DFT results

[r2SCAN] antifluorite Rb2O (remark: without LO-TO splitting): highest zone-center phonon = 179 cm⁻¹